compound  symmetry  method  formation enthalpy [eV atom⁻¹]
intermetallic WPt  P4/mmm, No. 123  DFT-PBEsol  -0.21